{"compound": "α-GaN", "system": "Na substitutional on Ga, +1 charge state, C_3v configuration", "method": "RPBE at r²SCAN's lattice", "remark": "the ground state's spin is unsure", "mean distance from Na to 4 N neighbours (for the defect's Na) [Å]": 2.208}